[r²SCAN+rVV10] distorted bare cubic TaN(100) surface, full inhibitor layer of pyridine (bound by pyridine → C5H4N* + ½ H2), 1.54 nm² supercell, coverage of 5.2 molecules/nm² (remark: its electronic state is in doubt; r2SCAN+rVV10's magnetism here may be an artefact): mean length of the C-Ta bonds to the surface = 2.23 Å, mean length of the N-Ta bonds to the surface = 2.22 Å, mean Bader charge of a molecule's largest adsorbed fragment = -0.66 e, change in the cell's dipole moment from the uninhibited surface (positive if its positive end points outward) = 0.58 e Å